Relaxed structures from a DFT study of these cases:
- the reaction Hf(OH)3* + Cl* + H2O(g) → Hf(OH)4* + HCl(g) at a top Hf atom (originally bonded to 4 O and 3 Cl) on chlorinated monoclinic HfO2(-111), with 9.2 Cl per nm²
- the reaction Hf(OH)4* → Hf vacancy + Hf(OH)4(g) at a top Hf atom (originally bonded to 4 O and 3 Cl) on chlorinated monoclinic HfO2(-111), with 9.2 Cl per nm²
- the reaction Hf* + 4 Cl* → Hf vacancy + HfCl4(g) at a top Hf atom (originally bonded to 4 O and 3 Cl) on chlorinated monoclinic HfO2(-111), with 9.2 Cl per nm²
- the reaction Hf* + 4 Cl* + 4 H2O(g) → Hf vacancy + Hf(OH)4(g) + 4 HCl(g) at a top Hf atom (originally bonded to 4 O and 3 Cl) on chlorinated monoclinic HfO2(-111), with 9.2 Cl per nm²
- a top Hf atom (originally bonded to 4 O and 3 Cl) carrying 3 OH (the surface has 3 Cl fewer) on chlorinated monoclinic HfO2(-111), with 9.2 Cl per nm²
- a top Hf atom (originally bonded to 4 O and 3 Cl) carrying 4 OH (the surface has 4 Cl fewer) on chlorinated monoclinic HfO2(-111), with 9.2 Cl per nm²

They can include metastable forms and reference structures, such as a clean host or a free molecule. Learned potentials proposed many of the starting structures, and made any amorphous part.

A slab (Cl20H4Hf36O64), relaxed in r2SCAN+rVV10 with the first 42 atoms held:
124
Lattice="11.8704 0 0 -4.9449 11.0328 0 0 0 30" pbc="T T F"
Cl 4.511 2.11 6
Cl -1.092 5.788 6.001
Cl 5.171 9.465 6
Cl -0.351 2.509 6.469
Cl 5.913 6.187 6.468
Cl 0.31 9.863 6.469
Cl 7.944 3.608 6.684
Cl 2.34 7.286 6.684
Cl -3.265 10.963 6.684
Cl 7.888 0.628 6.99
Cl 2.283 4.305 6.99
Cl -3.322 7.982 6.99
O 10.39 0.469 8.192
Hf 9.594 2.335 8.177
O 4.785 4.146 8.191
Hf 3.989 6.012 8.177
O -0.821 7.824 8.192
Hf -1.616 9.69 8.177
Hf 3.752 2.41 8.281
Hf -1.853 6.087 8.281
Hf 4.413 9.765 8.281
O 4.139 0.48 8.472
O -1.466 4.158 8.473
O 4.799 7.835 8.473
Hf 6.124 0.074 8.667
Hf 0.519 3.752 8.666
Hf 6.784 7.429 8.666
O 1.78 2.051 8.759
O 8.045 5.729 8.76
O 2.44 9.406 8.759
Hf 0.452 0.42 8.874
Hf 6.717 4.098 8.874
Hf 1.112 7.775 8.874
O 5.896 2.092 9.122
O 0.29 5.77 9.121
O 6.556 9.447 9.121
O -0.585 2.196 9.509
O 5.681 5.873 9.509
O 0.076 9.551 9.509
O 8.383 2.891 9.671
O 2.777 6.569 9.671
O -2.828 10.246 9.671
O 3.758 2.918 10.403
O -1.821 6.596 10.355
O 4.41 10.299 10.38
O 1.036 3.863 10.749
O 7.275 7.551 10.726
O 6.604 0.202 10.752
O 0.229 0.304 10.989
O 6.483 3.946 10.99
O 0.884 7.645 10.98
Hf -0.116 5.688 11.229
Hf 5.436 2.037 11.287
Hf 6.082 9.382 11.27
O -1.397 4.078 11.425
O 4.852 7.765 11.415
O 4.183 0.4 11.485
Hf -0.273 2.315 11.645
Hf 5.985 5.982 11.65
Hf 0.36 9.668 11.628
Hf 8.539 3.481 11.663
Hf 2.931 7.182 11.685
Hf -2.699 10.83 11.697
O 4.055 5.377 11.839
O 9.686 1.682 11.88
Hf -2.839 7.415 11.892
O -1.55 9.024 11.864
Hf 8.402 0.065 11.97
Hf 2.832 3.755 11.998
O 8.064 5.474 12.214
O 1.761 1.825 12.336
O 2.357 9.214 12.299
O 7.247 1.916 12.529
O 1.664 5.614 12.499
O -4.003 9.289 12.465
O -1.121 6.469 12.802
O 4.497 2.829 12.906
O 5.085 10.138 12.878
O 6.155 6.458 13.593
O -0.139 2.968 13.667
O 0.424 10.175 13.735
O 8.88 3.604 13.777
O 3.34 7.424 13.776
O -2.368 10.87 13.804
O -3.196 7.354 13.991
O 3.047 11.019 14.135
O 2.41 3.72 14.187
O 0.85 7.448 14.324
O 0.191 0.187 14.427
Hf 1.564 1.705 14.438
Hf 7.766 5.381 14.381
Hf 2.124 9.035 14.425
Hf 7.762 2.018 14.577
O 6.494 3.699 14.581
Hf 2.257 5.778 14.584
Hf -3.681 9.332 14.569
Hf -1.11 7.011 14.694
O 4.225 5.312 14.83
Hf 5.219 10.661 14.921
O 9.723 1.617 14.978
Hf 4.515 3.37 14.992
O 6.339 8.813 15.066
Hf -1.364 3.476 15.171
O -1.661 8.836 15.184
Hf -0.827 10.704 15.225
O 3.432 1.603 15.255
O -2.174 5.392 15.25
Hf 5.025 7.182 15.399
O 3.851 9.138 15.625
O 6.829 6.143 16.041
Cl 6.017 1.306 16.221
O 2.853 6.921 16.183
Cl 0.338 5.401 16.255
Cl 0.434 2.391 16.613
H 3.879 9.132 16.602
Cl 0.853 9.347 16.696
Cl -2.963 10.54 16.829
Cl 8.528 3.3 16.868
H 6.8 5.756 16.922
H 2.918 6.725 17.124
Cl 4.141 3.813 17.368
O 5 7.483 17.367
Cl 5.345 10.854 17.371
H 5.742 7.822 17.874

A slab (Cl20H4Hf36O64), relaxed in r2SCAN+rVV10 with the first 42 atoms held:
124
Lattice="11.8704 0 0 -4.9449 11.0328 0 0 0 30" pbc="T T F"
Cl 4.511 2.11 6
Cl -1.092 5.788 6.001
Cl 5.171 9.465 6
Cl -0.351 2.509 6.469
Cl 5.913 6.187 6.468
Cl 0.31 9.863 6.469
Cl 7.944 3.608 6.684
Cl 2.34 7.286 6.684
Cl -3.265 10.963 6.684
Cl 7.888 0.628 6.99
Cl 2.283 4.305 6.99
Cl -3.322 7.982 6.99
O 10.39 0.469 8.192
Hf 9.594 2.335 8.177
O 4.785 4.146 8.191
Hf 3.989 6.012 8.177
O -0.821 7.824 8.192
Hf -1.616 9.69 8.177
Hf 3.752 2.41 8.281
Hf -1.853 6.087 8.281
Hf 4.413 9.765 8.281
O 4.139 0.48 8.472
O -1.466 4.158 8.473
O 4.799 7.835 8.473
Hf 6.124 0.074 8.667
Hf 0.519 3.752 8.666
Hf 6.784 7.429 8.666
O 1.78 2.051 8.759
O 8.045 5.729 8.76
O 2.44 9.406 8.759
Hf 0.452 0.42 8.874
Hf 6.717 4.098 8.874
Hf 1.112 7.775 8.874
O 5.896 2.092 9.122
O 0.29 5.77 9.121
O 6.556 9.447 9.121
O -0.585 2.196 9.509
O 5.681 5.873 9.509
O 0.076 9.551 9.509
O 8.383 2.891 9.671
O 2.777 6.569 9.671
O -2.828 10.246 9.671
O 3.758 2.918 10.405
O -1.819 6.593 10.356
O 4.408 10.301 10.378
O 7.274 7.552 10.725
O 6.602 0.203 10.751
O 1.038 3.862 10.75
O 0.227 0.303 10.989
O 6.484 3.944 10.992
O 0.886 7.645 10.98
Hf -0.113 5.687 11.231
Hf 5.434 2.038 11.287
Hf 6.083 9.378 11.265
O -1.395 4.079 11.429
O 4.852 7.765 11.42
O 4.18 0.401 11.485
Hf -0.272 2.315 11.645
Hf 0.355 9.668 11.621
Hf 8.539 3.481 11.664
Hf 5.987 5.981 11.654
Hf 2.931 7.175 11.69
Hf -2.703 10.827 11.699
O 4.055 5.375 11.838
O 9.686 1.679 11.873
Hf -2.838 7.414 11.892
O -1.553 9.024 11.858
Hf 8.4 0.07 11.963
Hf 2.829 3.756 12.001
O 8.071 5.473 12.208
O 1.762 1.82 12.337
O 2.356 9.213 12.293
O 7.248 1.911 12.532
O 1.665 5.617 12.504
O -4.009 9.286 12.465
O -1.106 6.481 12.805
O 4.498 2.829 12.907
O 5.075 10.137 12.872
O 6.158 6.451 13.593
O -0.132 2.965 13.665
O 0.414 10.17 13.729
O 8.882 3.6 13.775
O 3.337 7.424 13.797
O -2.377 10.855 13.806
O -3.187 7.357 13.986
O 3.042 11.014 14.147
O 2.413 3.719 14.185
O 0.183 0.182 14.426
Hf 1.56 1.701 14.437
Hf 7.765 5.378 14.381
O 0.866 7.441 14.368
Hf 2.121 9.046 14.402
Hf 7.767 2.018 14.584
O 6.498 3.692 14.58
Hf 2.275 5.776 14.603
Hf -3.685 9.322 14.575
Hf -1.105 7.004 14.701
O 4.249 5.305 14.821
O 9.734 1.608 14.948
Hf 5.214 10.647 14.895
Hf 4.515 3.363 14.987
O 6.327 8.825 15.059
O 3.43 1.592 15.237
Hf -1.362 3.471 15.166
O -2.172 5.388 15.247
O -1.657 8.828 15.202
Hf -0.832 10.697 15.225
Hf 5.034 7.173 15.446
O 3.839 9.073 15.629
O 6.861 6.148 16.018
Cl 5.996 1.336 16.231
Cl 0.336 5.375 16.255
O 2.899 6.825 16.275
Cl 0.407 2.358 16.617
H 3.815 9.352 16.567
Cl 0.885 9.372 16.689
Cl -2.977 10.541 16.826
Cl 8.547 3.274 16.864
H 6.901 6.099 16.98
H 3.016 6.319 17.091
Cl 3.956 3.799 17.342
O 5.273 7.329 17.406
Cl 5.145 10.852 17.38
H 4.753 7.815 18.049

A slab (Cl20H4Hf36O64), relaxed in r2SCAN+rVV10 with the first 42 atoms held:
124
Lattice="11.8704 0 0 -4.9449 11.0328 0 0 0 30" pbc="T T F"
Cl 4.511 2.11 6
Cl -1.092 5.788 6.001
Cl 5.171 9.465 6
Cl -0.351 2.509 6.469
Cl 5.913 6.187 6.468
Cl 0.31 9.863 6.469
Cl 7.944 3.608 6.684
Cl 2.34 7.286 6.684
Cl -3.265 10.963 6.684
Cl 7.888 0.628 6.99
Cl 2.283 4.305 6.99
Cl -3.322 7.982 6.99
O 10.39 0.469 8.192
Hf 9.594 2.335 8.177
O 4.785 4.146 8.191
Hf 3.989 6.012 8.177
O -0.821 7.824 8.192
Hf -1.616 9.69 8.177
Hf 3.752 2.41 8.281
Hf -1.853 6.087 8.281
Hf 4.413 9.765 8.281
O 4.139 0.48 8.472
O -1.466 4.158 8.473
O 4.799 7.835 8.473
Hf 6.124 0.074 8.667
Hf 0.519 3.752 8.666
Hf 6.784 7.429 8.666
O 1.78 2.051 8.759
O 8.045 5.729 8.76
O 2.44 9.406 8.759
Hf 0.452 0.42 8.874
Hf 6.717 4.098 8.874
Hf 1.112 7.775 8.874
O 5.896 2.092 9.122
O 0.29 5.77 9.121
O 6.556 9.447 9.121
O -0.585 2.196 9.509
O 5.681 5.873 9.509
O 0.076 9.551 9.509
O 8.383 2.891 9.671
O 2.777 6.569 9.671
O -2.828 10.246 9.671
O -1.821 6.604 10.344
O 3.761 2.919 10.407
O 4.406 10.301 10.39
O 1.033 3.868 10.747
O 7.274 7.552 10.722
O 6.607 0.198 10.76
O 0.231 0.31 10.986
O 6.482 3.942 10.988
O 0.884 7.65 10.978
Hf -0.119 5.689 11.225
Hf 5.433 2.034 11.296
Hf 6.084 9.388 11.264
O -1.404 4.074 11.411
O 4.86 7.765 11.399
O 4.191 0.399 11.493
Hf -0.278 2.315 11.646
Hf 5.983 5.973 11.625
Hf 8.54 3.472 11.662
Hf 2.931 7.207 11.682
Hf 0.373 9.662 11.658
Hf -2.693 10.842 11.693
O 9.682 1.675 11.891
O 4.057 5.385 11.857
Hf -2.839 7.423 11.878
O -1.544 9.026 11.884
Hf 8.39 0.044 11.994
Hf 2.831 3.762 11.996
O 8.051 5.475 12.211
O 1.762 1.84 12.329
O 2.36 9.213 12.329
O 7.242 1.905 12.545
O 1.663 5.625 12.485
O -3.996 9.305 12.452
O -1.166 6.429 12.785
O 4.502 2.848 12.916
O 5.092 10.125 12.885
O 6.132 6.435 13.586
O -0.133 2.99 13.661
O 3.385 7.429 13.746
O 8.873 3.607 13.773
O 0.449 10.203 13.761
O -2.357 10.913 13.797
O -3.206 7.374 13.972
O 2.424 3.748 14.181
O 0.787 7.484 14.171
O 3.065 11.003 14.182
O 0.196 0.217 14.399
Hf 1.569 1.734 14.435
Hf 7.776 5.375 14.367
Hf 2.113 8.978 14.532
Hf 7.758 2.017 14.585
O 6.477 3.727 14.584
Hf 2.215 5.831 14.554
Hf -3.647 9.365 14.552
Hf -1.132 7.031 14.662
Hf 5.231 10.69 14.905
O 9.727 1.635 14.972
Hf 4.496 3.417 15.012
O 4.133 5.381 15.011
O 6.387 8.858 15.087
Hf -1.367 3.498 15.161
O -2.197 5.411 15.241
O -1.653 8.864 15.153
Hf -0.813 10.744 15.222
O 3.436 1.649 15.273
Hf 5.101 7.227 15.273
O 3.935 9.092 15.64
O 6.876 6.235 16.007
O 2.359 7.213 16.049
Cl 6.025 1.335 16.221
Cl 0.291 5.362 16.189
Cl 0.417 2.383 16.612
H 3.982 9.273 16.604
Cl 0.758 9.424 16.746
H 3.024 7.185 16.776
Cl -2.971 10.561 16.809
Cl 8.524 3.322 16.858
H 6.934 5.968 16.928
O 4.669 7.092 17.224
Cl 4.269 3.779 17.441
Cl 5.253 10.867 17.377
H 4.715 6.258 17.708

A slab (Cl20H4Hf36O64), relaxed in r2SCAN+rVV10 with the first 42 atoms held:
124
Lattice="11.8704 0 0 -4.9449 11.0328 0 0 0 30" pbc="T T F"
Cl 4.511 2.11 6
Cl -1.092 5.788 6.001
Cl 5.171 9.465 6
Cl -0.351 2.509 6.469
Cl 5.913 6.187 6.468
Cl 0.31 9.863 6.469
Cl 7.944 3.608 6.684
Cl 2.34 7.286 6.684
Cl -3.265 10.963 6.684
Cl 7.888 0.628 6.99
Cl 2.283 4.305 6.99
Cl -3.322 7.982 6.99
O 10.39 0.469 8.192
Hf 9.594 2.335 8.177
O 4.785 4.146 8.191
Hf 3.989 6.012 8.177
O -0.821 7.824 8.192
Hf -1.616 9.69 8.177
Hf 3.752 2.41 8.281
Hf -1.853 6.087 8.281
Hf 4.413 9.765 8.281
O 4.139 0.48 8.472
O -1.466 4.158 8.473
O 4.799 7.835 8.473
Hf 6.124 0.074 8.667
Hf 0.519 3.752 8.666
Hf 6.784 7.429 8.666
O 1.78 2.051 8.759
O 8.045 5.729 8.76
O 2.44 9.406 8.759
Hf 0.452 0.42 8.874
Hf 6.717 4.098 8.874
Hf 1.112 7.775 8.874
O 5.896 2.092 9.122
O 0.29 5.77 9.121
O 6.556 9.447 9.121
O -0.585 2.196 9.509
O 5.681 5.873 9.509
O 0.076 9.551 9.509
O 8.383 2.891 9.671
O 2.777 6.569 9.671
O -2.828 10.246 9.671
O -1.821 6.604 10.344
O 3.761 2.919 10.407
O 4.406 10.301 10.39
O 1.033 3.868 10.747
O 7.274 7.552 10.722
O 6.607 0.198 10.759
O 0.231 0.31 10.986
O 6.483 3.942 10.988
O 0.884 7.65 10.978
Hf -0.119 5.689 11.225
Hf 5.433 2.035 11.297
Hf 6.084 9.388 11.265
O -1.405 4.074 11.41
O 4.86 7.765 11.399
O 4.191 0.399 11.493
Hf -0.279 2.315 11.646
Hf 5.983 5.973 11.625
Hf 8.54 3.472 11.663
Hf 2.931 7.207 11.682
Hf 0.373 9.663 11.658
Hf -2.693 10.842 11.693
O 9.681 1.675 11.891
O 4.057 5.385 11.856
Hf -2.839 7.423 11.879
O -1.544 9.026 11.884
Hf 8.39 0.044 11.995
Hf 2.831 3.762 11.996
O 8.051 5.475 12.212
O 1.762 1.839 12.329
O 2.361 9.213 12.329
O 7.242 1.905 12.546
O 1.664 5.624 12.485
O -3.996 9.305 12.453
O -1.166 6.429 12.786
O 4.503 2.849 12.916
O 5.092 10.126 12.885
O 6.132 6.436 13.587
O -0.134 2.99 13.661
O 3.386 7.43 13.745
O 8.873 3.607 13.774
O 0.45 10.204 13.76
O -2.357 10.913 13.797
O -3.206 7.374 13.972
O 2.424 3.748 14.181
O 0.787 7.484 14.17
O 3.065 11.003 14.183
O 0.196 0.217 14.399
Hf 1.57 1.734 14.434
Hf 7.776 5.376 14.369
Hf 2.113 8.978 14.531
Hf 7.758 2.016 14.585
O 6.477 3.727 14.585
Hf 2.215 5.83 14.553
Hf -3.648 9.365 14.552
Hf -1.132 7.03 14.663
Hf 5.231 10.69 14.907
O 9.727 1.635 14.972
Hf 4.496 3.417 15.013
O 4.133 5.381 15.009
O 6.386 8.858 15.087
Hf -1.366 3.498 15.162
O -2.196 5.411 15.242
O -1.652 8.864 15.152
Hf -0.813 10.744 15.221
O 3.436 1.649 15.271
Hf 5.1 7.228 15.272
O 3.934 9.094 15.641
O 6.876 6.24 16.005
O 2.36 7.215 16.046
Cl 6.023 1.338 16.223
Cl 0.292 5.364 16.189
Cl 0.419 2.384 16.612
H 3.978 9.27 16.606
Cl 0.76 9.427 16.745
H 3.021 7.186 16.776
Cl -2.966 10.561 16.811
Cl 8.527 3.322 16.86
H 6.95 6.011 16.935
O 4.668 7.087 17.224
Cl 4.261 3.781 17.44
Cl 5.256 10.869 17.377
H 4.711 6.249 17.701

A slab (Cl20H4Hf36O64), relaxed in r2SCAN+rVV10 with the first 42 atoms held:
124
Lattice="11.8704 0 0 -4.9449 11.0328 0 0 0 30" pbc="T T F"
Cl 4.511 2.11 6
Cl -1.092 5.788 6.001
Cl 5.171 9.465 6
Cl -0.351 2.509 6.469
Cl 5.913 6.187 6.468
Cl 0.31 9.863 6.469
Cl 7.944 3.608 6.684
Cl 2.34 7.286 6.684
Cl -3.265 10.963 6.684
Cl 7.888 0.628 6.99
Cl 2.283 4.305 6.99
Cl -3.322 7.982 6.99
O 10.39 0.469 8.192
Hf 9.594 2.335 8.177
O 4.785 4.146 8.191
Hf 3.989 6.012 8.177
O -0.821 7.824 8.192
Hf -1.616 9.69 8.177
Hf 3.752 2.41 8.281
Hf -1.853 6.087 8.281
Hf 4.413 9.765 8.281
O 4.139 0.48 8.472
O -1.466 4.158 8.473
O 4.799 7.835 8.473
Hf 6.124 0.074 8.667
Hf 0.519 3.752 8.666
Hf 6.784 7.429 8.666
O 1.78 2.051 8.759
O 8.045 5.729 8.76
O 2.44 9.406 8.759
Hf 0.452 0.42 8.874
Hf 6.717 4.098 8.874
Hf 1.112 7.775 8.874
O 5.896 2.092 9.122
O 0.29 5.77 9.121
O 6.556 9.447 9.121
O -0.585 2.196 9.509
O 5.681 5.873 9.509
O 0.076 9.551 9.509
O 8.383 2.891 9.671
O 2.777 6.569 9.671
O -2.828 10.246 9.671
O 3.767 2.945 10.381
O -1.874 6.594 10.409
O 4.446 10.308 10.4
O 6.626 0.203 10.744
O 1.009 3.852 10.739
O 7.285 7.549 10.747
O 0.246 0.293 11.007
O 6.497 3.97 10.97
O 0.881 7.649 10.995
Hf 5.451 2.009 11.255
Hf -0.185 5.709 11.286
O 4.834 7.768 11.346
Hf 6.105 9.38 11.297
O 4.191 0.405 11.453
O -1.423 4.092 11.483
Hf 5.978 5.966 11.516
Hf -0.264 2.315 11.632
Hf 0.386 9.665 11.628
Hf 8.519 3.496 11.717
Hf 2.917 7.189 11.689
Hf -2.68 10.822 11.7
O -1.554 9.045 11.832
O 9.675 1.71 11.867
O 4.084 5.374 11.88
Hf 8.43 0.08 11.982
Hf 2.822 3.754 11.98
Hf -2.782 7.417 12.03
O 1.782 1.849 12.343
O 2.437 9.222 12.257
O 7.901 5.544 12.396
O 7.247 1.942 12.501
O 1.595 5.559 12.468
O -3.97 9.261 12.562
O 4.482 2.786 12.841
O -1.122 6.526 12.911
O 5.161 10.158 12.923
O -0.136 2.817 13.642
O 0.492 10.119 13.63
O 3.046 7.277 13.707
O 8.859 3.639 13.814
O -2.353 10.955 13.799
Cl 5.826 6.959 13.851
O 8.035 0 14.142
O 2.65 3.846 14.205
O -3.217 7.343 14.218
Hf 1.49 1.676 14.448
Hf 2.216 9.044 14.399
O 6.415 3.884 14.477
Hf 1.898 5.772 14.536
O 0.207 0.111 14.59
Hf 7.64 2.028 14.614
Hf 7.798 5.386 14.582
Hf -3.467 9.363 14.664
O 0.872 7.56 14.849
Hf 4.576 3.105 14.888
O 5.737 1.429 15.043
O 9.698 1.625 15.023
O 0.087 5.119 15.035
O -1.489 8.955 14.987
Hf 5.141 10.72 14.983
Hf -1.326 3.564 15.13
Hf -1.098 6.947 15.09
Hf -0.654 10.858 15.152
O 3.285 1.627 15.4
O -2.333 5.314 15.524
O 3.999 8.964 15.472
O 6.654 8.884 15.865
O 3.42 6.095 16.031
O 6.681 6.082 16.298
Hf 5.029 7.455 16.325
Cl 0.457 2.589 16.639
H 3.518 5.376 16.702
H 6.728 9.421 16.688
Cl 1.171 9.971 16.651
Cl 8.165 3.116 16.85
Cl -2.756 10.483 16.9
H 6.831 5.554 17.096
Cl 4.587 3.755 17.283
Cl -0.985 7.141 17.484
Cl 5.277 10.918 17.459
O 4.933 7.662 18.19
H 4.767 8.283 18.901

A slab (Cl20H4Hf36O64), relaxed in r2SCAN+rVV10 with the first 42 atoms held:
124
Lattice="11.8704 0 0 -4.9449 11.0328 0 0 0 30" pbc="T T F"
Cl 4.511 2.11 6
Cl -1.092 5.788 6.001
Cl 5.171 9.465 6
Cl -0.351 2.509 6.469
Cl 5.913 6.187 6.468
Cl 0.31 9.863 6.469
Cl 7.944 3.608 6.684
Cl 2.34 7.286 6.684
Cl -3.265 10.963 6.684
Cl 7.888 0.628 6.99
Cl 2.283 4.305 6.99
Cl -3.322 7.982 6.99
O 10.39 0.469 8.192
Hf 9.594 2.335 8.177
O 4.785 4.146 8.191
Hf 3.989 6.012 8.177
O -0.821 7.824 8.192
Hf -1.616 9.69 8.177
Hf 3.752 2.41 8.281
Hf -1.853 6.087 8.281
Hf 4.413 9.765 8.281
O 4.139 0.48 8.472
O -1.466 4.158 8.473
O 4.799 7.835 8.473
Hf 6.124 0.074 8.667
Hf 0.519 3.752 8.666
Hf 6.784 7.429 8.666
O 1.78 2.051 8.759
O 8.045 5.729 8.76
O 2.44 9.406 8.759
Hf 0.452 0.42 8.874
Hf 6.717 4.098 8.874
Hf 1.112 7.775 8.874
O 5.896 2.092 9.122
O 0.29 5.77 9.121
O 6.556 9.447 9.121
O -0.585 2.196 9.509
O 5.681 5.873 9.509
O 0.076 9.551 9.509
O 8.383 2.891 9.671
O 2.777 6.569 9.671
O -2.828 10.246 9.671
O 3.774 2.949 10.359
O -1.864 6.617 10.395
O 4.436 10.297 10.416
O 6.634 0.187 10.745
O 0.997 3.875 10.735
O 7.277 7.559 10.749
O 0.22 0.276 10.994
O 6.491 3.962 10.969
O 0.888 7.655 10.993
Hf 5.458 2 11.237
Hf -0.185 5.719 11.291
O 4.814 7.755 11.332
Hf 6.097 9.373 11.296
O 4.193 0.41 11.43
O -1.431 4.084 11.446
Hf 5.974 5.955 11.511
Hf -0.283 2.304 11.621
Hf 0.377 9.664 11.634
Hf 8.519 3.491 11.717
Hf 2.915 7.175 11.742
Hf -2.689 10.839 11.689
O 9.667 1.687 11.875
Hf 2.769 3.775 11.915
O 4.091 5.369 11.929
O -1.544 9.055 11.852
Hf 8.419 0.07 12.003
Hf -2.786 7.432 12.012
O 1.766 1.841 12.262
O 2.424 9.185 12.307
O 7.923 5.544 12.353
O 7.239 1.924 12.498
O 1.62 5.619 12.478
O -3.952 9.3 12.553
O 4.454 2.799 12.805
O -1.163 6.483 12.887
O 5.143 10.122 12.944
O -0.142 2.849 13.603
O 0.506 10.214 13.626
O 2.633 0.017 13.8
O 8.889 3.634 13.794
Cl 5.97 7.096 13.753
O 3.185 7.294 13.884
O 2.455 3.733 14.029
O -3.163 7.38 14.196
O 3.113 11.028 14.174
Hf 1.544 1.767 14.408
O 6.456 3.899 14.372
Hf 2.137 9.057 14.409
O 0.229 0.189 14.505
Hf 7.845 5.395 14.527
O 0.816 7.557 14.54
Hf 7.635 2.04 14.624
Hf 1.988 5.707 14.623
Hf 4.54 3.272 14.726
Hf -3.456 9.416 14.659
O 9.736 1.653 15.036
Hf -1.094 6.993 15.03
O -1.472 9.027 14.98
Hf 5.231 10.769 14.95
O 5.736 1.528 15.1
Hf -1.287 3.592 15.1
O 0.128 5.144 15.056
Hf -0.657 10.978 15.144
O 4.055 5.164 15.394
O 3.314 1.791 15.453
O -2.31 5.326 15.494
O 3.915 8.956 15.669
O 6.597 8.977 15.711
Hf 4.76 6.96 16.022
O 6.699 6.061 16.173
Cl 0.448 2.584 16.628
H 3.883 9.396 16.556
Cl 1.119 9.967 16.638
H 6.635 9.172 16.663
Cl 8.079 3.13 16.846
Cl -2.77 10.574 16.868
Cl 2.364 6.695 16.991
H 7.02 5.952 17.076
Cl -1.06 7.218 17.429
Cl 5.005 10.897 17.45
O 5.18 7.343 17.864
H 4.642 7.489 18.644

A slab (Cl20H4Hf36O64), relaxed in r2SCAN+rVV10 with the first 42 atoms held:
124
Lattice="11.8704 0 0 -4.9449 11.0328 0 0 0 30" pbc="T T F"
Cl 4.511 2.11 6
Cl -1.092 5.788 6.001
Cl 5.171 9.465 6
Cl -0.351 2.509 6.469
Cl 5.913 6.187 6.468
Cl 0.31 9.863 6.469
Cl 7.944 3.608 6.684
Cl 2.34 7.286 6.684
Cl -3.265 10.963 6.684
Cl 7.888 0.628 6.99
Cl 2.283 4.305 6.99
Cl -3.322 7.982 6.99
O 10.39 0.469 8.192
Hf 9.594 2.335 8.177
O 4.785 4.146 8.191
Hf 3.989 6.012 8.177
O -0.821 7.824 8.192
Hf -1.616 9.69 8.177
Hf 3.752 2.41 8.281
Hf -1.853 6.087 8.281
Hf 4.413 9.765 8.281
O 4.139 0.48 8.472
O -1.466 4.158 8.473
O 4.799 7.835 8.473
Hf 6.124 0.074 8.667
Hf 0.519 3.752 8.666
Hf 6.784 7.429 8.666
O 1.78 2.051 8.759
O 8.045 5.729 8.76
O 2.44 9.406 8.759
Hf 0.452 0.42 8.874
Hf 6.717 4.098 8.874
Hf 1.112 7.775 8.874
O 5.896 2.092 9.122
O 0.29 5.77 9.121
O 6.556 9.447 9.121
O -0.585 2.196 9.509
O 5.681 5.873 9.509
O 0.076 9.551 9.509
O 8.383 2.891 9.671
O 2.777 6.569 9.671
O -2.828 10.246 9.671
O 3.772 2.932 10.357
O -1.876 6.596 10.406
O 4.448 10.282 10.385
O 6.627 0.2 10.734
O 0.996 3.857 10.731
O 7.284 7.552 10.753
O 0.229 0.277 10.998
O 6.488 3.98 10.968
O 0.885 7.652 10.997
Hf 5.464 2.007 11.227
Hf -0.189 5.71 11.26
Hf 6.118 9.374 11.272
O 4.205 0.401 11.449
O 4.839 7.759 11.39
O -1.41 4.089 11.5
Hf 5.964 5.974 11.565
Hf 0.396 9.661 11.65
Hf -0.29 2.303 11.664
Hf 8.519 3.503 11.711
Hf 2.913 7.191 11.72
Hf -2.675 10.82 11.687
O -1.539 9.042 11.834
Hf 8.396 0.091 11.938
O 9.657 1.699 11.852
Hf 2.776 3.753 11.908
O 4.064 5.354 11.885
Hf -2.798 7.436 12.021
O 1.764 1.825 12.278
O 2.461 9.207 12.272
O 7.94 5.533 12.366
O 7.225 1.981 12.472
O 1.567 5.567 12.464
O -3.947 9.27 12.56
O 4.452 2.763 12.807
O -1.095 6.553 12.897
O 5.172 10.181 12.881
O 0.534 10.143 13.646
O -0.211 2.678 13.71
O 8.915 3.601 13.817
O 3.017 7.231 13.761
O -2.294 10.97 13.798
O 8.047 0.091 14.018
O 2.517 3.738 14.036
Cl 5.824 6.872 13.958
O -3.184 7.35 14.189
Hf 1.508 1.663 14.399
O 6.364 3.933 14.356
Hf 7.778 5.346 14.517
Hf 1.881 5.687 14.524
Hf 2.266 9.037 14.47
O 0.266 0.047 14.586
Hf 7.654 2.051 14.607
Hf 4.521 3.185 14.733
Hf -3.393 9.374 14.681
Hf 5.118 10.645 14.84
O 0.063 5.061 15.014
Hf -1.055 6.948 14.967
O 0.927 7.483 15.032
O -1.41 8.953 14.963
O 5.76 1.538 15.126
Hf -0.604 10.925 15.158
Hf -1.352 3.474 15.332
O 9.659 1.515 15.358
O 3.327 1.705 15.394
O -2.329 5.338 15.528
O 3.891 9.253 15.508
O 8.12 3.357 16.216
Cl 3.748 5.166 16.24
Cl 6.627 8.961 16.352
O 7.277 5.972 16.5
Cl 0.651 2.403 16.622
H 6.685 6.711 16.704
Cl 1.129 9.997 16.704
Cl -2.458 10.492 16.952
H 7.946 3.086 17.138
O -1.489 7.021 17.055
O -1.41 4.108 17.428
Hf 8.949 5.538 17.632
H -1.404 7.817 17.592
H -1.142 3.528 18.145
Cl 7.979 3.908 19.165
Cl 8.554 7.187 19.301
